Computed values

formula & space group & system & method & remark & result & lab value \\
\hline
RhNb$_4$ & No. 87 & - & HISS & - & lowest optical-branch frequency at the BZ center (negative for an imaginary mode) 129.9 cm^-1 & - \\
NbZrN$_2$ & No. 123 & - & optB88-vdW & without LO-TO splitting & highest phonon wavenumber at q = 0 (without LO–TO splitting) 489 cm^-1 & - \\
SnIn & No. 194 & - & DFT (r2SCAN) & - & N(E) within ~0.2 eV of E$_F$ 0.499 states/eV per atom & - \\
In3GaAlAs5 & Cm & - & DFT-PBEsol & - & lowest optical-branch frequency at the BZ center (negative for an imaginary mode) 46.77 cm^-1 & - \\
Al$_2$BaSiSe$_6$ & No. 1 & - & PBEsol+D3(BJ) & - & computed VBM–CBM gap 2.36 eV & - \\
RhRbNa$_2$Cl$_6$ & No. 146 & - & DFT-PBEsol & - & c$_{33}$ 21.55 GPa; c$_{44}$ 5.06 GPa; isotropic Poisson ratio (VRH) 0.302; longitudinal wave speed c$_L$ in a polycrystal 2.870 km s⁻¹; aggregate shear-wave velocity V$_S$ 1.528 km s⁻¹; Θ$_D$ (elastic) 169.9 K & - \\
ZrMgBaSe$_4$ & No. 125 & +2.4% equibiaxial strain in (001) & hybrid DFT (HSE06) & - & computed VBM–CBM gap 3.40 eV & - \\
Ga$_2$ZnTa & No. 123 & - & DFT (r2SCAN) & - & average volume per atom 15.3 Å^3/atom & - \\
CrV$_3$Zr$_4$Ge$_4$ & No. 12 & pressurized to 10 GPa & PET-OMAD-S (machine-learned potential) & - & lowest optical-branch frequency at the BZ center (negative for an imaginary mode) -53.32 cm^-1 & - \\
ordered Zr$_2$BTe$_{0.5}$Se$_{0.5}$ & No. 187 & - & HISS & - & average volume per atom 18.2 Å^3/atom & - \\
ordered In$_{0.6}$Al$_{0.4}$P$_{0.6}$Sb$_{0.4}$ & No. 160 & - & optPBE-vdW & - & average volume per atom 28.1 Å^3/atom & - \\
chalcopyrite CdSnAs2 & I-42d & - & SOGGA & - & computed VBM–CBM gap 0.00 eV & band gap 0.26 eV (chalcopyrite, 298 K) \\
TaSc$_2$LiO$_6$ & No. 146 & - & DFT-PBEsol & - & lowest optical-branch frequency at the BZ center (negative for an imaginary mode) 158.8 cm^-1; average high-frequency dielectric constant 4.518; directionally averaged long-wavelength refractive index 2.125; Δn (n$_e$ − n$_o$) -0.067 & - \\
RuAsS & P21/c & on the lattice of RuAsSe & mTASK & - & computed lowest direct bandgap 1.306 eV & - \\
Rh3PtAl4 & P4/mmm & - & hybrid DFT (HSE06) & without LO-TO splitting & highest phonon wavenumber at q = 0 (without LO–TO splitting) 387 cm^-1 & - \\
Ni$_2$PtMo & No. 119 & - & DFT-PBEsol & - & N(E) within ~0.2 eV of E$_F$ 0.782 states/eV per atom; ⟨v$_F$⟩ 3.035 10⁵ m/s; Hill-averaged shear modulus G$_H$ 109.2 GPa; Young's modulus E in the Hill approximation 289.4 GPa; c$_{11}$ 350.1 GPa; c$_{12}$ 244.9 GPa & - \\